When the 24 In atoms in amorphous form of InGaZnO4 (melt-quench model no. 6, without defects) is calculated with HSE06 on r2SCAN geometries (remark: such values missed their lab check, which had only other elements; a learned potential made the glass), the ¹¹⁵In C_Q magnitude averaged over all sites is 201 MHz, the mean absolute ¹¹⁵In quadrupolar coupling constant C_Q over the 7 sites coordinated by 5 O atoms is 224 MHz and the mean absolute ¹¹⁵In quadrupolar coupling constant C_Q over the 16 sites coordinated by 6 O atoms is 184 MHz.

We ran HSE06 on r2SCAN geometries on the 32 In atoms in amorphous In-Ga-Zn oxide (In:Ga:Zn = 4:2:3) (defect-free, quenched sample 2) (remark: such values missed their lab check, which had only other elements; a learned potential made the glass) and found that its ¹¹⁵In C_Q magnitude averaged over all sites is 215 MHz, its mean absolute ¹¹⁵In quadrupolar coupling constant C_Q over the 14 sites coordinated by 5 O atoms is 214 MHz and its mean absolute ¹¹⁵In quadrupolar coupling constant C_Q over the 16 sites coordinated by 6 O atoms is 202 MHz.